Calculated properties

[DFT-PBE] orthorhombic LaYO3 (space group Pnma): computed band gap = 4.40 eV
[DFT-PBE] Mn4ZnO8 (space group C2/m), +1.6% biaxial strain in the (001) plane (remark: doubtful): energy relative to the unstrained cell = 4.762 meV/atom
[DFT (LDA)] AlB3N4 (space group Imm2), at 1.5 GPa (remark: doubtful): hole mass (harmonic mean over directions) = 1.073 m_e
[DFT-PBE] Al3GaS6 (space group R3), +1.5% uniaxial strain along [0001]: volume = 18.0 Å³ per atom
[DFT-PBEsol] hcp Fe (space group P63/mmc): density of states within about 0.2 eV of the Fermi level = 1.191 states/eV per atom
[DFT-PBEsol] MgS2 (space group C2/m): mean distance from the Mg site to its 8 nearest neighbours = 2.915 Å
[DFT-PBEsol] Fe3Pt5 (space group Pm): formation energy = -0.10 eV per atom
[DFT-PBE] Sn2GePb5 (space group Pmm2): lowest optical phonon at the zone centre (negative if imaginary) = 12.40 cm⁻¹
[DFT-PBEsol] Mg3Ag2Te4 (space group P-43m): hole mass (harmonic mean over directions) = 0.204 m_e, shear modulus (Hill average) = 10.58 GPa, Young's modulus (Hill average) = 29.22 GPa, elastic constant C11 = 50.79 GPa, elastic constant C12 = 36.33 GPa
[PW91] 2H-SiGe, -0.75% uniaxial strain along [1-100]: volume = 21.9 Å³ per atom
[DFT-PBEsol] Hf4C3N (space group R-3m), -1.2% biaxial strain in the (11-20) plane: strain normal to the (11-20) plane = 0.615 %
[DFT (LDA)] Ga4Sb3As (space group P-43m), +1% uniaxial strain along [001]: volume = 26.5 Å³ per atom
[DFT-PBEsol] PtZnSeTe (space group P4/mmm), +1.2% uniaxial strain along [110]: density of states within about 0.2 eV of the Fermi level = 0.337 states/eV per atom, mean Fermi velocity = 9.682 10⁵ m/s, energy relative to the unstrained cell = 1.644 meV/atom, uniaxial stress, positive in tension = 2.171 GPa
[PET-OMAD-S (machine-learned potential)] Hf2ZrGeO8 (space group P-4m2), at 1.5 GPa: volume = 10.7 Å³ per atom
[PET-OMat-S (machine-learned potential)] RbBa2PCl2 (space group P-6m2), on the lattice of CsBa2PCl2 (remark: without LO-TO splitting): highest zone-center phonon = 305 cm⁻¹
[DFT-r2SCAN] TaMoS2Se2 (space group P-6m2): density of states within about 0.2 eV of the Fermi level = 0.424 states/eV per atom
[WC] MgAg2 (space group Cmcm) (remark: doubtful: it relaxed to a cell whose proportions differ from the given one's by over 8%): volume = 17.3 Å³ per atom
[DFT-r2SCAN] B2 AuZn (space group Pm-3m), at 15 GPa: density of states within about 0.2 eV of the Fermi level = 0.213 states/eV per atom, mean Fermi velocity = 16.10 10⁵ m/s
[SCAN] InBAs2 (space group P3m1), on the lattice of InBP2: density of states within about 0.2 eV of the Fermi level = 0.178 states/eV per atom, mean Fermi velocity = 4.761 10⁵ m/s
[MACE-MPA-0 (machine-learned potential)] CdSnSi2O7 (space group C2): volume = 12.4 Å³ per atom
[MACE-MPA-0 (machine-learned potential)] Pb2SnTiS6 (space group Amm2): volume = 30.6 Å³ per atom
[PET-OMAD-S (machine-learned potential)] Au2In3Sb (space group R3m): formation energy = -0.17 eV per atom
[DFT-r2SCAN] Hg2ZnN2 (space group I4/mmm): computed band gap = 0.00 eV
[DFT-PBE] GeSiO4 (space group P63): electron effective mass = 0.55 electron masses
[DFT-PBE] VNbO4 (space group Cmmm), +3% uniaxial strain along [010]: volume = 11.4 Å³ per atom
[DFT-PBE] Mn2Fe2PdNi3 (space group Pmmm), -0.75% uniaxial strain along [010]: lattice constant a = 3.553 Å, lattice constant b = 3.747 Å, lattice constant c = 7.481 Å, density = 8.403 g/cm³, mean distance to the nearest neighbour = 2.542 Å, shortest distance from Ni to its first shell of neighbours = 2.517 Å
[DFT-PBE] AgAl (space group Pmmn), +2.4% biaxial strain in the (010) plane (remark: without LO-TO splitting): highest zone-center phonon = 266 cm⁻¹
[DFT (LDA)] β-Si3N4 (remark: doubtful: it includes the strain energy of another functional's geometry): energy relative to the P31c structure = -2.50 meV/atom
[DFT-PBEsol] ZrN (space group Fm-3m), on the lattice of TiN: bulk modulus = 665 GPa; vs measured: unstrained ZrN (cubic rocksalt, Fm-3m): bulk modulus = 249 GPa
[r²SCAN+rVV10] Th2N2BrCl (space group P21/m), -1.5% biaxial strain in the (001) plane: computed smallest direct gap = 2.912 eV
[DFT (LDA)] SnGeO4 (space group Cmmm), +2% biaxial strain in the (001) plane: energy relative to the unstrained cell = 8.914 meV/atom, mean in-plane stress, positive in tension = 6.530 GPa
[rev-vdW-DF2] TaMoSe4 (space group P-6m2): lowest optical phonon at the zone centre (negative if imaginary) = 16.57 cm⁻¹